First-principles data

O on the N site at the (10-12) twin boundary in WC-type TaN (one solute per 0.69 nm² of GB, occupying the most loosely packed N site) was studied in r2SCAN meta-GGA (remark: not checked against measurements), where its segregation energy from a substitutional site in bulk TaN (negative if bound) equals -1.27 eV.